InGaSSe2 (space group R3m) by HSE06+D3 -> minimum optical phonon frequency ω_min at the Γ point (imaginary modes negative) 35.31 cm-1
HfSnPt2Se8 (space group P2/m), +1.2% uniaxial strain along [100] by rVV10 -> minimum optical phonon frequency ω_min at the Γ point (imaginary modes negative) -58.24 cm-1
Fe2Co3Sn (space group P-3m1) by HSEsol -> minimum optical phonon frequency ω_min at the Γ point (imaginary modes negative) 168.8 cm-1
Te2P2Se (space group R-3m) by MACE-MPA-0+D3(BJ) (machine-learned potential) -> minimum optical phonon frequency ω_min at the Γ point (imaginary modes negative) 60.18 cm-1
ZnCd2Al3Bi3Se3 (space group Cm), same cell size and shape as ZnCd2Al3Bi3Te3 by r²SCAN -> minimum optical phonon frequency ω_min at the Γ point (imaginary modes negative) 42.10 cm-1
ordered Ti0.75Hf0.25Zn (space group P4/mmm) by MACE-MPA-0 (machine-learned potential) -> minimum optical phonon frequency ω_min at the Γ point (imaginary modes negative) 78.99 cm-1
Cu2CdTiS2Se2 (space group Fmm2), on the lattice of Cu2ZnTiS2Se2 by PET-OMat-S+D3(BJ) (machine-learned potential) -> minimum optical phonon frequency ω_min at the Γ point (imaginary modes negative) 22.35 cm-1
SnZrCl6 (space group R-3) by AM05 -> minimum optical phonon frequency ω_min at the Γ point (imaginary modes negative) 43.21 cm-1